Computed values

Ni2MgY2 (Cmmm) by DFT-r2SCAN → unscreened Drude plasma energy 3.98 eV, unscreened plasma energy (minimum over polarisation directions) 3.46 eV, lowest bulk plasmon energy 11.78 eV, plasmonic figure of merit −ε′/ε″ at 633 nm 0.32, fraction of incident sunlight absorbed by an opaque specimen 39 %, T_lum (film thickness 10 nm) 29 %
Zn2MgN2 (P-3m1) by DFT-r2SCAN → average Bader volume of Mg 5.0 Å³, average Bader volume of Zn 10.4 Å³, average Bader volume of N 14.3 Å³
Cu2Pd3La2 (Cmcm) by DFT-r2SCAN → DOS at the Fermi level 0.41 per eV per atom
Zr4NiP (P4/mcc) by DFT-r2SCAN → width of the hyperbolic frequency range 0.00 eV, avg. Im ε_inter for λ from 800 to 2500 nm 49
La2O2(O2) (Amm2) by r²SCAN shifted to the HSE06 gap → long-wavelength refractive index 1.96, electronic part of the relative permittivity (εel) 3.85, index of refraction n for 589 nm light 2.00, optical birefringence (λ → ∞) 0.107, optical anisotropy Δn (589 nm) 0.112, Abbe number 41
VTa2Ra3O9 (P-3m1) by r²SCAN+U → formation energy from the elements -3.20 eV/atom
CeLaSi (I4/mmm) by DFT-r2SCAN → ħω_p 2.24 eV, rms Fermi velocity ⟨v_F²⟩^(1/2) 2.19 ×10⁵ m/s, ρλ 24.6 ×10⁻¹⁶ Ω m², minimum unscreened plasma frequency 1.77 eV, maximum plasma frequency 2.44 eV, figure of merit ρλ along the optimal transport axis 21.8 ×10⁻¹⁶ Ω m²
CuSeO3·2H2O (P212121) by DFT-r2SCAN → electron density-of-states effective mass 10 m_0, conduction band effective density of states Nc at 300 K 8.3e+20 per cm³, energy separation to the next conduction band of the same spin 0.04 eV, hole mass 13 m_0, density of states effective mass of holes 13 m_0, NV (300 K) 1.1e+21 per cm³